Computed values

crystal & case & theory & remark & energy change on moving the solute from a substitutional site in bulk Si to the most stable segregation site [eV] \\
\hline
As substituting for Si at the Σ5 (310)[001] symmetric tilt grain boundary in diamond-cubic Si & defect charge 0, 1 atom per 0.94 nm² of GB plane & DD-PBE0 & not checked against measurements; a carrier is delocalized, so it depends on the cell's size; its electronic state is unsure & -0.13 \\